With r²SCAN+U, we obtain for PbMn2SnO6 (space group R3) a heat of formation of -1.77 eV/atom.
With HSE06 hybrid DFT, we obtain for Sn₃RhY₃ (space group C2/m) a computed band-gap energy of 0.00 eV.
Calculations on La2Co3Ga (space group Fmmm) with r2SCAN meta-GGA yield a shortest Co–Co distance of 2.24 Å, a shortest Co–Ga bond length of 2.46 Å, a shortest La–Co bond length of 3.08 Å and a shortest La–Ga bond length of 3.20 Å.
Calculations on FeGe4P4 (space group P1) with r2SCAN meta-GGA yield a ⟨q_Bader⟩(Fe) of 0.26 e, a ⟨q_Bader⟩(Ge) of 0.54 e and a ⟨q_Bader⟩(P) of -0.60 e.